DFT results

When C26H28N4O2 in P21/c, no. 14 (at 1 GPa) is calculated with ωB97X, the calculated band gap is 6.9 eV. When VCd in P21/m, no. 11 is calculated with PBEsol (remark: doubtful), the density of states within about 0.2 eV of the Fermi level is 0.919 states/eV per atom and the mean Fermi velocity is 2.840 10⁵ m/s. We ran HSE06 on Ba3Al2Ge2 in Immm and found that its lowest optical phonon at the zone centre (negative if imaginary) is 52.47 cm⁻¹. We ran SG4 on LiHg2TlTe4 in I-42m and found that its lowest optical phonon at the zone centre (negative if imaginary) is 22.44 cm⁻¹. When ScCuP2Se6 in P-31c, no. 163 is calculated with rev-vdW-DF2, the volume is 23 Å³ per atom. When PtBiSe in Pmn21, no. 31 is calculated with PBEsol, the lowest optical phonon at the zone centre (negative if imaginary) is 56.25 cm⁻¹. We ran PBEsol on Mg2Ni2Ga3 in C2/m, no. 12 (at the lattice parameters of Mg2Ir2Ga3) and found that its density of states within about 0.2 eV of the Fermi level is 0.352 states/eV per atom. We ran PET-OMat-S (machine-learned potential) on TaNbMn2Cr2 in Imm2 and found that its shear modulus (Hill average) is 60.30 GPa, its Young's modulus (Hill average) is 165.2 GPa, its Poisson's ratio (Hill average) is 0.369, its longitudinal speed of sound in a polycrystal is 5.411 km/s, its transverse speed of sound in a polycrystal is 2.462 km/s and its elastic Debye temperature is 346.4 K.